First-principles data

Task: estimate the r²SCAN+rVV10 and r²SCAN result for Al2BiAs (space group I-42d, tetragonal).
Answer: strongest infrared line wavenumber 336 cm^-1, IR intensity of the most intense mode 576 km/mol, ΣI_IR 1179 km/mol and largest ωLO among the polar modes 360 cm^-1